* LaNi6Cu6 (space group Immm): r²SCAN electrons per atom (filled shells, Cu 3d) 9.7, band centre from the Fermi level (filled shells, Cu 3d) -2.99 eV
* Sc2AsSe (space group Pmmn, No. 59): r²SCAN electrons per atom (filled shells, Sc 3d) 1.9, band centre from the Fermi level (filled shells, Sc 3d) -3.31 eV, electrons per atom (filled shells, As 4s) 1.6, band centre from the Fermi level (filled shells, As 4s) -11.67 eV, electrons per atom (filled shells, As 4p) 4.1, band centre from the Fermi level (filled shells, As 4p) -3.51 eV
* strontium indium silicide (Sr4InSi) (space group C2/c, No. 15): r²SCAN electrons per atom (filled shells, In 5s) 1.7, band centre from the Fermi level (filled shells, In 5s) -4.92 eV, electrons per atom (filled shells, In 5p) 3.6, band centre from the Fermi level (filled shells, In 5p) -0.67 eV, electrons per atom (filled shells, Si 3p) 4.0, band centre from the Fermi level (filled shells, Si 3p) -1.43 eV
* lead vanadium fluoride (PbVF6) (space group P-1, No. 2): r²SCAN+U electrons per atom (filled shells, Pb 6s) 1.9, band centre from the valence band top (filled shells, Pb 6s) -5.60 eV, electrons per atom (filled shells, Pb 6p) 0.6, band centre from the valence band top (filled shells, Pb 6p) -5.07 eV, electrons per atom (filled shells, V 3d) 2.7, band centre from the valence band top (filled shells, V 3d) -4.26 eV
* KSr3(CO3)4 (space group R32, No. 155): r²SCAN electrons per atom (filled shells, K 3p) 6.0, band centre from the Fermi level (filled shells, K 3p) -11.49 eV, electrons per atom (filled shells, C 2p) 1.3, band centre from the Fermi level (filled shells, C 2p) -5.86 eV, electrons per atom (filled shells, O 2p) 4.8, band centre from the Fermi level (filled shells, O 2p) -3.07 eV
* CeScO2Se (space group P4mm, No. 99): r²SCAN electrons per atom (filled shells, Ce 5d) 1.3, band centre from the valence band top (filled shells, Ce 5d) -4.80 eV, electrons per atom (filled shells, Ce 4f) 1.2, band centre from the valence band top (filled shells, Ce 4f) -0.46 eV, electrons per atom (filled shells, Sc 3d) 1.2, band centre from the valence band top (filled shells, Sc 3d) -5.03 eV
* Ta-Cu-Zn-Ga compound TaCuZnGa (space group Pmmm, No. 47): r²SCAN electrons per atom (filled shells, Ga 4s) 1.2, band centre from the Fermi level (filled shells, Ga 4s) -7.11 eV, electrons per atom (filled shells, Ga 4p) 2.7, band centre from the Fermi level (filled shells, Ga 4p) -3.66 eV
* Mg-Zn compound MgZn12 (space group I4/mmm, No. 139): r²SCAN electrons per atom (filled shells, Zn 3d) 10, band centre from the Fermi level (filled shells, Zn 3d) -7.96 eV
* strontium calcium iron oxide (Sr4CaFe5O15) (space group P4/m, No. 83): r²SCAN+U electrons per atom (filled shells, Fe 3d) 5.6, band centre from the Fermi level (filled shells, Fe 3d) -6.12 eV, electrons per atom (filled shells, O 2p) 5.1, band centre from the Fermi level (filled shells, O 2p) -2.71 eV
* Ba5Bi2O10 (space group Cc): r²SCAN electrons per atom (filled shells, O 2p) 5.2, band centre from the valence band top (filled shells, O 2p) -1.85 eV
* Ca2Sb2O7 (space group Imma, No. 74): r²SCAN electrons per atom (filled shells, Sb 5s) 0.7, band centre from the valence band top (filled shells, Sb 5s) -8.06 eV, electrons per atom (filled shells, Sb 5p) 1.1, band centre from the valence band top (filled shells, Sb 5p) -4.66 eV, electrons per atom (filled shells, O 2p) 5.2, band centre from the valence band top (filled shells, O 2p) -2.19 eV
* NH4V3O8 (space group P21/m): r²SCAN+rVV10 electrons per atom (filled shells, O 2p) 4.7, band centre from the valence band top (filled shells, O 2p) -2.23 eV